Computed values

With r2SCAN, of the electrons alone, at long wavelengths, we obtain for sulvanite-type Cu₃TaSe₄ a refractive index anisotropy (Δn) of 0.000 and a refractive index n of 2.607. With r2SCAN, from the optical spectrum, we obtain for TaNb2WS8 (space group Imm2) a plasma frequency ωp of the free electrons of 2.49 eV. Calculations on Y₅BiP₄ (space group R3̄m) with r2SCAN+rVV10 yield a cutoff MFP giving half of the total lattice thermal conductivity at 300 K by the BTE with the r2SCAN meta-GGA of 30.0 nm and a four-phonon contribution to the total scattering rate of heat-carrying phonons at 300 K (BTE, r2SCAN) of 5.2 %. Calculations on Sc₆Co₂In (space group Immm) with r2SCAN yield an intermediate-to-maximum principal plasma frequency ratio of 0.88, a solar-weighted absorptance of a planar surface of 44 %, a luminous transmittance in daylight (10 nm film) of 24 %, a quasi-static Q_LSPR (−ε1/ε2) at 633 nm of 0.03, a spectral reflectance at 633 nm of 55 % and a reflectance difference between polarizations at 633 nm of 6 points.